Calculated properties

Compound; Symmetry; Method; Bulk modulus [GPa]
Mn2Ga5; P4/mbm; r2SCAN; 83